Simulation summary

a pair of neutral Cl and Zr atoms in vacuum (ΔE = E_pair − ΣE_atom, lowest electronic state identified) was studied in scalar-relativistic MP2 (remark: not checked against measurements), where its interaction energy (0.35 Å apart) equals 3410.6 eV, its interaction energy (0.4 Å apart) equals 2445.1 eV, its interaction energy (0.45 Å apart) equals 1739.5 eV, its interaction energy (0.5 Å apart) equals 1266.6 eV, its interaction energy (0.6 Å apart) equals 728.9 eV and its interaction energy (0.7 Å apart) equals 455.1 eV.

Se-doped InP (F-43m, 6.25% of P sites substituted, 1.2×10²¹ cm⁻³) (periodic doping, neutral charge state, lattice vectors held at pristine r2SCAN+rVV10 values, SOC off) was studied in DFT-r2SCAN (remark: the same calculation in HSE06 missed its lab check), where its calculated change in the band gap on doping (between the host-like band edges) equals -0.032 eV.